Simulation summary

monoclinic Hf1 Pt2 S3 Se3 in Cm, 2D sheet, 2 layers
functional: r2SCAN+rVV10
remark: doubtful
electron affinity: 5.1 eV

rhombohedral I2 Rb1 Tl1 in R-3m, (10-10) slab, 5.8 Å film
functional: r2SCAN
remark: doubtful: a label or description may not fit the structure that was computed
ionization potential: 5.6 eV

monoclinic Ge4 S2 Se1 Te1 in P21/m, (010) slab, 7.8 Å film
functional: HSE06
electron affinity: 3.9 eV

tetragonal Cu2 Pd1 Sc2 in P4/mbm
functional: r2SCAN
energy of formation: -0.4 eV per atom

monoclinic As1 In4 P3 S8 Se8 in C2
functional: PBEsol
energy of formation: -0.3 eV per atom

monoclinic Au1 Ge3 Pd3 Sn1 Sr2 in Cm
functional: SG4
density of states within about 0.4 eV of the Fermi level: 0.484 states/eV per atom

trigonal Al1 C2 Ta2 Zr3 in P3m1, (11-20) slab, 6.3 Å film
functional: MGGAC
work function: 3.3 eV

hexagonal Mg2 Mo3 O8 in P63mc, La replacing Mo, 1 in 6
functional: r2SCAN
remark: doubtful: the reference from which the result counts may be unsound
change in volume per atom: 3.687 %